Simulation summary

Calculations on ScGaAl2O6 [P-3m1] (fixed ScInAl2O6 cell) with WC yield a calculated direct gap E_g,dir of 2.581 eV.